First-principles data

At the rev-vdW-DF2 level, subsurface interstitial H under the Pt(111) surface (the most weakly bound atom of an adsorbed layer of 10.6 H atoms/nm² (5 per cell), with the others left on the surface, most stable site up to 2.15 Å deep) shows a height h of H above the top atoms of the bare surface of -1.34 Å, a shortest d(H–Pt) of 1.76 Å, a d(H–H) to the nearest other atom of the adlayer of 2.94 Å and a Bader charge on H of 0.03 e. At the rev-vdW-DF2 level, the transition state for diffusion of H into the Si-terminated C49-TiSi2(021) surface (axes a < c < b, the most weakly bound atom of an adsorbed layer of 9.8 H atoms/nm² (8 per cell), with the others left on the surface, between its most stable site on the surface and that up to 2.37 Å deep) (remark: the real surface would probably be partly covered by its own adatoms) shows a height h of H above the top atoms of the bare surface of -1.41 Å, a shortest d(H–Si) of 1.63 Å, a shortest d(H–Ti) of 1.83 Å, a d_H–H (H atom to closest H) of 1.86 Å, a d(H–H) to the nearest other atom of the adlayer of 1.86 Å and a Bader charge on H of -0.63 e.